Computed values

BLYP run on Rh3Pd (space group I4/mmm, tetragonal) finished: electronic DOS in a window of about ±0.2 eV centered on the Fermi energy = 1.807 states/eV per atom, avg. Fermi velocity vF = 3.037 10⁵ m/s
DFT-LDA run on TiS2 (space group R-3m, rhombohedral) finished: electronic DOS in a window of about ±0.2 eV centered on the Fermi energy = 0.172 states/eV per atom, avg. Fermi velocity vF = 3.080 10⁵ m/s